Calculated properties

Q: What does ωB97M-V//ωB97X-D3(BJ) give for the gas-phase dissociative ionization e⁻ + Pt(acac) → Pt + acac⁺ (rearranged) + 2 e⁻ (acac: acetylacetonato) (remark: not checked against measurements; a ground state's spin is unsure)?
A: The thermodynamic energy threshold E_thr at 0 K is 11.08 eV.

Task: estimate the B2GP-PLYP-D3(BJ)//ωB97X-D3(BJ) result for Cl-atom loss on electron ionization of gaseous OsOCl (products: OsO⁺ + Cl + 2 e⁻) (remark: not checked against measurements; a ground state's spin is unsure).
Answer: thermodynamic energy threshold E_thr at 0 K 13.60 eV